Task: estimate the RPBE//rev-vdW-DF2 result for the reaction Mo(PF3)3* → Mo(PF3)2* + PF3* on Si-terminated tetragonal MoSi2(112).
Answer: activation energy (Ea) relative to the adsorbed reactant state 0.76 eV

Q: What does optB88-vdW//rev-vdW-DF2 give for MoCl3/Mo(110) (remark: the same calculation in rev-vdW-DF2 missed its lab check on binding energies; some starts fell apart, so it may be short-lived)?
A: The harmonic free energy of adsorption at 10 Pa and 200 °C is -3.38 eV, the harmonic free energy of adsorption at 10 Pa and 300 °C is -3.09 eV and the harmonic free energy of adsorption at 10 Pa and 400 °C is -2.81 eV.

Task: estimate the r2SCAN+rVV10 result for polar orthorhombic (Pca21) HfO2 with Sr on 3.12% of the cation sites and compensating vacancies on 1.56% of the O sites ((111) film at +3% biaxial strain, one quasi-random Hf31SrO63 cell, uniform polarization reversal with oxygen crossing the cation planes, through Pbcm).
Answer: mean anion travel with respect to the cation sublattice 0.793 Å and average dynamical charge per anion along the switching path -2.04 e

Task: estimate the HSE06//r2SCAN+rVV10 result for the reaction OH(surface) + 1/2 F2(g) → F(surface) + 1/2 O2(g) + 1/2 H2(g) on rearranged form of amorphous Al2O3 with OH, after replacing 3.6 OH per nm² by F (1.11 nm² cell) (remark: not checked against measurements; a rebuilt layer, which a real surface needn't reach; one patch of a glass that a learned potential made).
Answer: average reaction energy from zero to this coverage -0.84 eV

Task: estimate the r2SCAN ΔSCF on r2SCAN+rVV10 geometries result for a surface Ru atom (bonded to O and 9 Ru, and to O of the adsorbate; 1.1 Å below the adsorbate-free surface's top heavy atom; one of 2 alike) beside intact adsorbed butanal on Ru(0001) slab with an ordered (2×2) overlayer of O adatoms in threefold hcp positions (¼ monolayer) (coverage = 0.99/nm2) (remark: its lab check passed, but had no case like this).
Answer: binding energy Eb of the ruthenium 3d5/2 level with respect to the Fermi energy after calibration to one experimental line 280.24 eV, binding energy offset of the ruthenium 3d5/2 photoemission peak from the substrate's own peak 0.25 eV, Ru 3d5/2 CLS in the initial-state approximation, relative to the substrate peak 0.28 eV and final-state term of ΔEB(Ru 3d5/2) relative to the substrate peak -0.03 eV

Task: estimate the rev-vdW-DF2 result for an ordered monolayer of the amine C6H7N (R-NH2 → RNH2*, R = phenyl) on bare Cu(111) (remark: this kind of calculation missed its lab check; at one density or more, not every molecule is bonded to the surface).
Answer: surface density that minimises the energy per adsorbed molecule (3.64, 4.55 and 5.21 compared) 3.64 molecules/nm²

Task: estimate the RPBE on rescaled rev-vdW-DF2 geometries result for In_Si in δ-Ni2Si(100) (Ni termination, depth 3.1 Å) (b < a < c setting) (remark: the same calculation in rev-vdW-DF2 missed its lab check on pure metals).
Answer: segregation energy relative to the equivalent site 3.5 Å below the surface (negative if this site is favored) 0.05 eV

Task: estimate the r2SCAN on r2SCAN+rVV10 geometries result for reacted HfCp(NMe2)3 (turned into C11H24HfN3 (with H from the slab, on O)) on amorphous SiO2 with 4.1 OH per nm² (coverage 0.69 per nm²) (remark: one small patch, and a learned potential made the glass; the surface is metastable, as it has a lower form; other products may be lower).
Answer: change in the vacuum energy level from the adsorbate-free to the adsorbate-covered surface -0.48 eV

Task: estimate the r2SCAN+rVV10//rev-vdW-DF2 result for the reaction Pt(PF3)4(g) + 1/2 Si2H6(g) → PtSi(s) + 4 PF3(g) + 3/2 H2(g) (remark: this method missed its lab check, putting depositions too far uphill).
Answer: electronic energy of reaction 0.90 eV, reaction free energy at 200 °C with each gas at 1 bar -2.15 eV, reaction free energy at 300 °C with each gas at 1 bar -2.71 eV and reaction free energy at 400 °C with each gas at 1 bar -3.27 eV

Q: What does r2SCAN+rVV10 give for one V atom on defect-free freestanding single-layer 1H-WS2 (remark: this method missed its lab check; a lower state that displaces an atom of the sheet isn't counted)?
A: The binding energy at the most stable site, relative to the free atom (positive = bound) is 1.94 eV and the energy at the most stable site relative to bulk V is 2.97 eV.

Q: What does optB88-vdW//r2SCAN+rVV10 give for the reaction MoO2Cl2 → MoO2Cl* + Cl* at a full inhibitor layer of ethanol (bound by EtOH → C2H5O* + ½ H2; 5.4 per nm²) on bare Co(0001) (1.47 nm² cell) (remark: not checked against measurements; from a constrained structure, not a true saddle; the inhibitors move aside, over an unknown barrier; the top may be a constrained point on the way into the layer)?
A: The ΔETS (vs. separated reactants) is -0.32 eV.

Q: What does DD-RSH-CAM give for Ru on In's site in bixbyite In2O3 (Ia-3) (on the 8a site with 6 O neighbours at a mean 2.18 Å)?
A: The closest ruthenium–oxygen distance, charge state 0 is 2.09 Å and the ruthenium displacement from the lattice site in the 0 charge state is 0.00 Å.

Q: What does scalar-relativistic LDA give for the Si–Kr pair (neutral atoms, isolated) (ΔE = E_pair − ΣE_atom, lowest electronic state identified) (remark: not checked against measurements)?
A: The E_int at R = 1.1 Å is 71.19 eV, the E_int at R = 1.2 Å is 48.40 eV, the E_int at R = 1.3 Å is 32.57 eV, the E_int at R = 1.4 Å is 21.76 eV, the E_int at R = 1.5 Å is 14.46 eV and the E_int at R = 1.6 Å is 9.552 eV.

Task: estimate the HSE06 result for an interstitial niobium atom (Nb(i)) in c-Si (lowest formation energy configuration for each q).
Answer: variation in defect formation energy with Fermi level at the top of the valence band, charge state +2, isotropic volume change of -1.5% 114 meV, variation in defect formation energy with Fermi level at the top of the valence band, charge state +2, isotropic volume change of +1.5% -108 meV, formation energy shift for q = +2 at EF = EV under -2% in-plane biaxial strain on (001), energetically preferred orientation 382 meV, formation energy shift for q = +2 at EF = EV under +2% in-plane biaxial strain on (001), energetically preferred orientation 156 meV, formation enthalpy change of the defect in charge state +2 with uniaxial loading along [110] to -1% strain, preferred orientation, Fermi energy at the valence-band edge 190 meV and formation enthalpy change of the defect in charge state +2 with uniaxial loading along [110] to +1% strain, preferred orientation, Fermi energy at the valence-band edge 34 meV

Q: What does ωB97X-D3(BJ) give for the TS of the protolysis SiH2Cl2(g) + HI(g) → SiH2ClI(g) + HCl(g) (singlet PES)?
A: The r_H–Cl (forming bond) is 1.35 Å and the Mayer bond order of the incipient H···Cl bond is 0.77.

Task: estimate the ωB97M-V//ωB97X-D3(BJ) result for the gas-phase reaction of Co(CH2CHCH2)(CO)2 with H2O giving the oxidative-addition product CoH(CH2CHCH2)(OH)(CO)2.
Answer: quantum tunnelling correction factor at 100 °C from the Eckart model for the highest transition state 2, quantum tunnelling correction factor at 200 °C from the Eckart model for the highest transition state 1.5, quantum tunnelling correction factor at 300 °C from the Eckart model for the highest transition state 1.3 and quantum tunnelling correction factor at 400 °C from the Eckart model for the highest transition state 1.2

Q: What does RPBE + defect scattering theory give for off-center substitutional C at the Al site in ZrAl (No. 63) (remark: not checked against measurements)?
A: The direction-averaged residual resistivity per atomic percent in the dilute limit is 47.1 μΩ cm per at.%.

Q: What does ωB97M-V//ωB97X-D3(BJ) give for gaseous RuO2H2 (name: dihydridodioxoruthenium)?
A: The ruthenium 4d content of the orbital vacated by vertical electron removal is 62 %, the oxygen 2p content of the orbital vacated by vertical electron removal is 34 % and the r_rms (ionized orbital, vertical ionization) is 1.3 Å.

Q: What does r2SCAN+rVV10 give for one Ru atom on free-standing pristine monolayer 1H-MoS2, at 4% biaxial tension (remark: not checked against measurements; assumes that the spin changes freely)?
A: The barrier to cross the sheet from its landing position is 1.17 eV and the trans-sheet penetration energy barrier measured from the deepest adsorption or binding site is 1.27 eV.

Task: estimate the r2SCAN+rVV10 result for MeNH2 adsorbed on bare cubic TaN(100), distorted (coverage 0.65 × 10¹⁴ cm⁻², molecular state) (remark: this method missed its lab check; the thin slab distorts; the surface is metastable, as it has a lower form).
Answer: adsorption energy E_ads (negative = exothermic) -1.56 eV

Q: What does r2SCAN + transition-state theory with a kT/h prefactor give for an O vacancy near the interface of amorphous Al2O3 on amorphous InGa3Zn2O8 (1.2 Å into the amorphous Al2O3 from interface 1, total charge 0, reaction: the O vacancy + H2 → 2 H on its cations) (remark: one path at one site in one model; the products have a lower arrangement; not checked against measurements)?
A: The base-10 logarithm of the reverse rate constant (s⁻¹) including zero-point energy at 125 °C is 2.8 and the base-10 logarithm of the reverse rate constant (s⁻¹) including zero-point energy at 400 °C is 7.2.

Q: What does PBEsol give for an interstitial hydrogen atom (H(i)) in fcc Ni (lowest-energy state along the hop path)?
A: The local magnetic moment on the solute atom is 0.0 μ_B and the defect-induced change in total magnetic moment is -0.7 μ_B.

Task: estimate the vdW-DF2 result for SF6/TiN(100), clean surface (coverage 0.86 per nm², reacted: split into SF2 (unbound) and 4 × F (on Ti), 4 S-F bonds opened).
Answer: length of the shortest adsorbate-to-surface F-Ti bond 1.82 Å

Task: estimate the optB88-vdW//rev-vdW-DF2 result for the elementary step CH3CH(CH)CH3* → CH3CH(C)CH3* + H* on the Al-terminated (110) surface of γ-TiAl (remark: not checked against measurements).
Answer: ΔrE for separately adsorbed species -0.44 eV

Task: estimate the PBEsol on HSE06 geometries result for a gold-on-hafnium substitution (Au(Hf)) in monoclinic HfO2 (charge +2, spin 1/2, about C1 symmetry, nucleus: Au with 6 O at 1.96 to 2.07 Å, part of the defect, 2.86 Å from the atom with the most spin) (remark: transition-metal guests' couplings missed their lab check).
Answer: isotropic HFCC of gold-197 -2.34 MHz and dipolar part T of the ¹⁹⁷Au hyperfine coupling (A∥ = a_iso + 2T) 0.07 MHz

Q: What does r2SCAN+rVV10//rev-vdW-DF2 give for Rh(cod)Cp adsorbed on Rh(111) precovered with 1.3 (Cp) per nm² (1.57 nm² cell, cod: 1,5-cyclooctadiene) (remark: the same calculation in rev-vdW-DF2 missed its lab check on clean surfaces; the slab's lower magnetic state isn't used)?
A: The formation energy (against Rh(cod)Cp(g)) is -1.56 eV and the change in adsorption energy relative to the clean surface (positive = weaker binding) is 0.37 eV.

Task: estimate the r2SCAN result for a nitrogen-on-oxygen substitution complexed with a nitrogen-on-oxygen substitution (N(O)–N(O)) in InGaZnO4 (No. 10) (no cation disorder, lowest-energy defect geometry at each charge) (remark: the supercell may bias an open shell's anisotropy; not checked against measurements).
Answer: change in formation energy per unit tensile biaxial strain in the (001) plane for charge state +1 with the Fermi level at the valence band maximum 120 meV/% and dE_f/dε (uniaxial stress ∥ [100], tensile ε > 0, q = +1, EF = E_VBM) -23 meV/%

Task: estimate the LAK on r2SCAN geometries result for an O atom (bonded to 2 In and 2 Zn at 2.03 to 2.32 Å) in amorphous mixed oxide of indium, gallium and zinc in the atomic proportions 1:1:2 (pristine structure from quench run 4) (remark: such values missed their lab check; a learned potential made the glass; the sign means little, as η is near 1).
Answer: C_Q(¹⁷O) -2.00 MHz

Q: What does PBEsol give for rutile TiO2 with 2 Er for Ti and 1 O vacancy in 8 formula units (lowest arrangement found, stress-free, space group Imm2) (remark: not checked against measurements)?
A: The lowest Γ-point optical phonon frequency (23-atom cell, no LO-TO splitting) is 41 cm-1 and the frequency of the highest zone-center optical mode (23 atoms per cell, no LO/TO splitting) is 809 cm-1.

Q: What does HSE06 (relaxed in HSE06) give for interstitial O in amorphous In-Ga oxide (In:Ga = 3:1) (at a site where it rests at charge 0 as a peroxide ion, with O bonded to In at 2.23 Å, In at 2.24 Å, and O bonded to In at 2.07 Å, In at 2.17 Å, Fermi level at the conduction band minimum, against ½O2) (remark: a learned potential made the glass; not checked against measurements, and a related check on crystals missed; one site in one model)?
A: The formation energy in charge state 0 is 0.77 eV, the formation energy in charge state -1 is 0.67 eV and the formation energy in charge state -2 is -0.62 eV.

Q: What does scalar-relativistic PBE0 give for an isolated pair of neutral H and Sb atoms (lowest electronic state found, relative to the separate atoms) (remark: not checked against measurements)?
A: The E_int at R = 0.25 Å is 675.0 eV, the E_int at R = 0.3 Å is 456.4 eV, the E_int at R = 0.35 Å is 315.9 eV, the E_int at R = 0.4 Å is 223.8 eV, the E_int at R = 0.45 Å is 162.5 eV and the E_int at R = 0.5 Å is 120.8 eV.

Q: What does LDA give for B-doped wurtzite GaN with B on 20.8% of cation sites (stress-free, single Ga38B10N48 special quasirandom structure, lowest-barrier path found without constraints for polarization reversal in 48 formula units) (remark: not checked against measurements)?
A: The switching barrier Eb is 119.1 meV per formula unit.